Simulation summary

PET-OMat-S (machine-learned potential) gives La6P3As2Bi [No. 12] a formation energy of -1.46 eV per atom. DFT-PBEsol predicts that V2MoS8 [Cmm2] has a formation energy of -0.36 eV per atom.